Calculated properties

PET-OMat-S (machine-learned potential) gives Pd3Mn7 (C2/m) a formation energy per atom of 0.00 eV atom⁻¹.

PET-OMat-S (machine-learned potential) gives K$_2$GeBr$_3$Cl$_2$I (Cm) a lowest optical-branch frequency at the BZ center (negative for an imaginary mode) of 15.74 cm-1.

SevenNet-l3i5 (machine-learned potential) gives LiBi (Pm-3m) an average volume per atom of 23.4 Å3/atom.

DFT-LDA predicts that CsRbCdNiF6 (F-43m) (spins ferromagnetic) has a largest atomic spin magnetic moment of 1.652 μ_B.

HSE06 hybrid DFT predicts that Fr2NaLiSe2 (P-4m2) (+3% uniaxial strain along [100], other dimensions held) has a calculated band gap of 2.57 eV.

rVV10 gives GaNF (C2/m) (remark: doubtful) a conduction-band effective mass of 1.60 m_0.

GGA-PBEsol gives Ca8Bi3AsO2 (Amm2) a formation energy per atom of -1.62 eV atom⁻¹.

WC predicts that MnAu$_3$ (Pm-3m) (remark: not the ground state) has an average DOS within approximately ±0.2 eV of the Fermi level of 0.561 states/eV per atom, a mean magnitude of the group velocity on the Fermi surface of 5.798 10⁵ m/s, a spin polarisation of the electronic states near the Fermi level of -43.91 % and a largest atomic spin magnetic moment of 3.985 μ_B.

DFT-LDA predicts that TaCr3S8 (R-3m) (spins 120° order) has a total magnetic moment per atom of 0.00 μB per atom.

GGA-PBEsol predicts that Fe$_3$Au$_8$ (C2/m) (spin-restricted) (remark: doubtful: the average over energy may be far from the value at the Fermi level itself, and can even change the other way) has an average DOS within approximately ±0.4 eV of the Fermi level of 1.692 states/eV per atom.

TASK gives MgIn2HfO6 (R-3) (-1.5% uniaxial strain along [1-100], other dimensions held) a calculated min. direct gap of 4.427 eV.

r2SCAN+D3(BJ) predicts that DyIBr (P2$_1$/m) has a formation energy per atom of -2.08 eV atom⁻¹.